DFT results

At the r²SCAN+rVV10 level, Co3PdSi4 in R3, rhombohedral shows a N(E) within ~0.4 eV of E_F of 0.352 states/eV per atom.
At the LAK level, HfTaNbC3 in P3m1, trigonal shows a N(E) within ~0.4 eV of E_F of 0.266 states/eV per atom.
At the PBEsol level, Sr2AlGaGe2 in Pmm2, orthorhombic shows a N(E) within ~0.4 eV of E_F of 0.408 states/eV per atom and an E_mix (ref. SrAlGe and SrGaGe, both P-6m2) of 1.220 meV atom⁻¹.
According to PBEsol, rock-salt HfN has a N(E) within ~0.4 eV of E_F of 0.275 states/eV per atom.
At the rev-vdW-DF2 level, WRe3O12 in Pmm2, orthorhombic (remark: doubtful) shows a N(E) within ~0.4 eV of E_F of 0.338 states/eV per atom.
According to r2SCAN, lautite (CuAsS) in Pnma, orthorhombic has a N(E) within ~0.4 eV of E_F of 0.076 states/eV per atom.
According to WC, Ba2Ni5Ge4 in C2/m, monoclinic has a N(E) within ~0.4 eV of E_F of 0.592 states/eV per atom.
According to PBEsol, a neutral hafnium monovacancy in ordered Hf0.25Zr0.75 in P-6m2, hexagonal (36 atoms per supercell) has a N(E) within ~0.4 eV of E_F of 1.071 states/eV per atom.
According to r²SCAN+rVV10, Co3Ni4Cu3 in P3m1, trigonal has a N(E) within ~0.4 eV of E_F of 0.785 states/eV per atom, a spin polarisation of the electronic states near the Fermi level of -59.90 % and a maximum local spin moment of 2.004 μ_B.
According to PBE, a substitutional antimony impurity at the ruthenium site (site 1 of 3) in Ru3IrO8 in Pmmm, orthorhombic (substitution level 1/6) has a N(E) within ~0.4 eV of E_F of 0.568 states/eV per atom.
At the PBE level, linzhiite (FeSi2) shows a N(E) within ~0.4 eV of E_F of 0.365 states/eV per atom.
At the SCAN level, Ti2TaMoSi4 in Pmm2, orthorhombic shows a N(E) within ~0.4 eV of E_F of 0.453 states/eV per atom.
At the RPBE level, Hf substituting for Ta in BaTa3O6 in R3m (16.7% Hf) shows a N(E) within ~0.4 eV of E_F of 0.334 states/eV per atom.
According to PBEsol, NbSiC2 in P3m1, trigonal has a N(E) within ~0.4 eV of E_F of 0.364 states/eV per atom.
According to AM05, PbSiGe2 in P-4m2, tetragonal has a N(E) within ~0.4 eV of E_F of 0.137 states/eV per atom.
At the PBEsol level, a neutral ruthenium-on-cobalt antisite defect in RuCoAl2 in P4/mmm, tetragonal (32 atoms per supercell) shows a N(E) within ~0.4 eV of E_F of 0.570 states/eV per atom.
According to vdW-DF, LiAg2Ga in Fm-3m has a N(E) within ~0.4 eV of E_F of 0.267 states/eV per atom.
According to LDA, a substitutional cadmium impurity at the aluminum site (next to 4 Cu and 4 Ir) in IrCoCuAl3 in P4mm, tetragonal (substitution level 1/12) has a N(E) within ~0.4 eV of E_F of 0.337 states/eV per atom, a net magnetic moment of the simulation cell (spin only) of 0.012 μ_B and a maximum local spin moment of 0.003 μ_B.
At the LDA level, a substitutional platinum impurity at the nickel site (next to 2 Co, 9 Fe and 3 Ni) in CoNi2Fe3 in P3m1, trigonal (25% Pt doping) shows a N(E) within ~0.4 eV of E_F of 0.955 states/eV per atom, a spin polarisation of the electronic states near the Fermi level of -41.07 %, a net magnetic moment of the simulation cell (spin only) of 21.07 μ_B and a maximum local spin moment of 2.619 μ_B.
At the PBEsol level, hexagonal close-packed Al (remark: doubtful) shows a N(E) within ~0.4 eV of E_F of 0.481 states/eV per atom.
According to r²SCAN+D3(BJ)-ATM, ZrMoS4 in P-6m2, hexagonal (at a (0001) biaxial strain of -1.6%) has a N(E) within ~0.4 eV of E_F of 0.140 states/eV per atom.
At the LDA level, a substitutional carbon impurity at the arsenic site in GaAlNAs in P3m1, trigonal (25% C doping) shows a N(E) within ~0.4 eV of E_F of 0.142 states/eV per atom.
At the PBEsol level, a substitutional antimony impurity at the molybdenum site in NbMoCN in P3m1, trigonal (11.1% Sb doping) shows a N(E) within ~0.4 eV of E_F of 0.392 states/eV per atom.
At the vdW-DF-cx level, ordered Hf0.6Zr0.4C in R-3m, rhombohedral shows a N(E) within ~0.4 eV of E_F of 0.154 states/eV per atom.
At the PBEsol level, a neutral aluminum monovacancy (next to 6 Al and 6 Cu) in Al2Cu in Cmcm, orthorhombic (36 atoms per supercell) shows a N(E) within ~0.4 eV of E_F of 0.346 states/eV per atom.
At the PBE level, CoNi3Si8 in Pmmm, orthorhombic shows a N(E) within ~0.4 eV of E_F of 0.188 states/eV per atom.
According to r²SCAN+rVV10, VTiCN in R3m, rhombohedral has a N(E) within ~0.4 eV of E_F of 0.411 states/eV per atom.
At the r2SCAN level, a substitutional carbon impurity at the nitrogen site in rock-salt InN in Fm-3m, cubic (substitution level 1/16) (remark: doubtful: the average over energy may be far from the value at the Fermi level itself, and can even change the other way) shows a N(E) within ~0.4 eV of E_F of 0.258 states/eV per atom.
At the PBEsol level, LaYB4C4 in P4/m, tetragonal shows a N(E) within ~0.4 eV of E_F of 0.182 states/eV per atom.
At the PBE+rVV10L level, NbTi3Si2Ge2 in Pm shows a N(E) within ~0.4 eV of E_F of 0.597 states/eV per atom.
At the LDA level, a neutral carbon-on-nitrogen antisite defect (site 5 of 5) in Hf3Zr3CN5 in Cm, monoclinic (36 atoms per supercell) shows a N(E) within ~0.4 eV of E_F of 0.264 states/eV per atom.
According to PBE, Fe3CoNi8 in Pmmm, orthorhombic has a N(E) within ~0.4 eV of E_F of 0.791 states/eV per atom, a spin polarisation of the electronic states near the Fermi level of -53.84 % and a maximum local spin moment of 2.842 μ_B.